Calculated properties

* CaSiP2 (P41212, tetragonal): r2SCAN meta-GGA heat of formation -0.81 eV atom⁻¹
* AuNa3O2 (P42/mnm, tetragonal): r2SCAN meta-GGA heat of formation -1.20 eV atom⁻¹